Computed values

At the DFT-HSE06 level, LaNi₁₀Sc (#47) (remark: doubtful: the cells may be in different spin or electronic states, so their differences needn't come from the stated change) shows an electronic DOS in a window of about ±0.4 eV centered on the Fermi energy of 0.312 states/eV per atom, a spin polarization near E_F of -17.23 % and a maximum spin magnetic moment on a single atom of 0.882 μ_B. At the DFT-r2SCAN level, AgAlY (#157) shows an electronic DOS in a window of about ±0.4 eV centered on the Fermi energy of 0.535 states/eV per atom. According to HLE17, NbRu₂Ta₃W₂ (#25) has an electronic DOS in a window of about ±0.4 eV centered on the Fermi energy of 0.595 states/eV per atom. According to MS0, Nb substituting for Pt in PtTe2 (P-3m1) (11.1% Nb) has an electronic DOS in a window of about ±0.4 eV centered on the Fermi energy of 0.391 states/eV per atom. At the r²SCAN+SOC level, Pd₇Pt₃ (#2) shows an electronic DOS in a window of about ±0.4 eV centered on the Fermi energy of 1.494 states/eV per atom. At the DFT-HSE06 level, v_Sn⁰ in Ni₈SbSn₂ (#71) (33-atom cell) shows an electronic DOS in a window of about ±0.4 eV centered on the Fermi energy of 0.520 states/eV per atom. According to DFT-r2SCAN, HfPt₂S₁₀Ta₂ (#2) has an electronic DOS in a window of about ±0.4 eV centered on the Fermi energy of 0.286 states/eV per atom. At the r²SCAN+rVV10 level, orthorhombic copper germanium selenide shows an electronic DOS in a window of about ±0.4 eV centered on the Fermi energy of 0.162 states/eV per atom. At the DFT-PBEsol level, Pt_Mg⁰ in MgPt₅Sn (#123) (28-atom cell) shows an electronic DOS in a window of about ±0.4 eV centered on the Fermi energy of 0.705 states/eV per atom. According to DFT-r2SCAN, Ca3Ti5SbO12 (P1) (far pair) has an electronic DOS in a window of about ±0.4 eV centered on the Fermi energy of 0.347 states/eV per atom and a pair association energy (negative favors association) of -0.780 eV. At the DFT-HSE06 level, Ta3Nb2CrC6 (P3m1) shows an electronic DOS in a window of about ±0.4 eV centered on the Fermi energy of 0.245 states/eV per atom, a spin polarization near E_F of -9.77 % and a maximum spin magnetic moment on a single atom of 2.503 μ_B. According to mTASK, Hf_La (site 1 of 2) in La₆PtSe₅ (#12) (1 in 18) has an electronic DOS in a window of about ±0.4 eV centered on the Fermi energy of 0.462 states/eV per atom. At the DFT-HSE06 level, Ge substituting for Si in Sc2Fe3Si (P63/mmc) (1 in 6) shows an electronic DOS in a window of about ±0.4 eV centered on the Fermi energy of 0.383 states/eV per atom, a spin polarization near E_F of -34.96 %, a total spin moment per cell of 38.39 μ_B and a maximum spin magnetic moment on a single atom of 3.024 μ_B. At the TM level, v_Bi⁰ in BiO₂Zr₂ (#139) (25-atom cell) shows an electronic DOS in a window of about ±0.4 eV centered on the Fermi energy of 0.436 states/eV per atom. At the optB88-vdW level, Pd_Cu in Ca₄Cu (#221) (1 in 8) shows an electronic DOS in a window of about ±0.4 eV centered on the Fermi energy of 0.946 states/eV per atom. According to r²SCAN+rVV10, Fe_Ni in C₂NiTi₄ (#63) (1 in 6) has an electronic DOS in a window of about ±0.4 eV centered on the Fermi energy of 0.529 states/eV per atom. According to SCAN+rVV10, GePbPd₆Sc (#174) has an electronic DOS in a window of about ±0.4 eV centered on the Fermi energy of 0.309 states/eV per atom and a mixing energy relative to ScPd₆Ge₂ and ScPd₆Pb₂ in the P-62m structure of 13.87 meV/atom. At the DFT-HSE06 level, Ir substituting for Si in C54 TiSi2 (Fddd) (1 in 24) shows an electronic DOS in a window of about ±0.4 eV centered on the Fermi energy of 0.305 states/eV per atom. At the DFT-PBEsol level, Au₃SnTa₁₂ (#202) shows an electronic DOS in a window of about ±0.4 eV centered on the Fermi energy of 0.952 states/eV per atom, a Voigt–Reuss–Hill shear modulus of 89.64 GPa, a Young's modulus E in the Hill approximation of 235.2 GPa, a highest phonon frequency at q = 0 for the cell used in the calculation of 234.5 cm-1, a mixing energy relative to Ta₃Sn and Ta₃Au in the Pm-3n structure of 4.206 meV/atom and a VRH Poisson's ratio of 0.312. According to DFT-PBEsol, Zr_Sc (8-fold site) in Sc₅Te₃ (#193) (5% Zr) has an electronic DOS in a window of about ±0.4 eV centered on the Fermi energy of 0.841 states/eV per atom. At the rev-vdW-DF2 level, Au₃Ba₂GeZn₄ (#115) shows an electronic DOS in a window of about ±0.4 eV centered on the Fermi energy of 0.479 states/eV per atom. According to DFT-HSE06, Ge₆MnNi₄ (#121) has an electronic DOS in a window of about ±0.4 eV centered on the Fermi energy of 0.325 states/eV per atom, a spin polarization near E_F of -13.31 % and a maximum spin magnetic moment on a single atom of 4.458 μ_B. According to DFT-r2SCAN, Sc_Cr in rock-salt chromium nitride (#225) (1 in 16) (remark: not the ground state) has an electronic DOS in a window of about ±0.4 eV centered on the Fermi energy of 0.434 states/eV per atom, a spin polarization near E_F of 83.12 %, a total spin moment per cell of 43.8 μ_B and a maximum spin magnetic moment on a single atom of 2.619 μ_B. According to DFT-HSE06, Cu₅Pt₂Zn (#55) has an electronic DOS in a window of about ±0.4 eV centered on the Fermi energy of 0.166 states/eV per atom. At the r²SCAN+D3(BJ)-ATM level, Al_V⁰ in AlCuV₂ (#123) (32-atom cell) shows an electronic DOS in a window of about ±0.4 eV centered on the Fermi energy of 0.699 states/eV per atom. At the DFT-PBEsol level, Sr substituting for Y in cubic Laves phase YCo2 (Fd-3m) (25% Sr) shows an electronic DOS in a window of about ±0.4 eV centered on the Fermi energy of 1.202 states/eV per atom, a spin polarization near E_F of -59.68 %, a total spin moment per cell of 8.222 μ_B and a maximum spin magnetic moment on a single atom of 1.270 μ_B. According to r²SCAN+D3(BJ), a neutral C interstitial in Hf4Nb2C3N3 (P2/m) (24-atom cell) has an electronic DOS in a window of about ±0.4 eV centered on the Fermi energy of 0.267 states/eV per atom. At the BEEF-vdW level, As₃Sb₂TeY₆ (#2) shows an electronic DOS in a window of about ±0.4 eV centered on the Fermi energy of 0.232 states/eV per atom. According to HSEsol, Zn_Pt in Fe₄Pt (#87) (1 in 5) has an electronic DOS in a window of about ±0.4 eV centered on the Fermi energy of 0.315 states/eV per atom, a spin polarization near E_F of -28.12 %, a total spin moment per cell of 61.44 μ_B and a maximum spin magnetic moment on a single atom of 3.172 μ_B. At the HISS level, v_Pd⁰ (site 3 of 3) in AuCa₂Pd₃Si₄ (#115) (40-atom cell) shows an electronic DOS in a window of about ±0.4 eV centered on the Fermi energy of 0.362 states/eV per atom. At the DFT-HSE06 level, CaIn6Sn (P4/mmm) (remark: doubtful) shows an electronic DOS in a window of about ±0.4 eV centered on the Fermi energy of 0.378 states/eV per atom. According to DFT-HSE06, Pt_Au in AuGa₃Sc₄ (#123) (1 in 4) has an electronic DOS in a window of about ±0.4 eV centered on the Fermi energy of 0.417 states/eV per atom.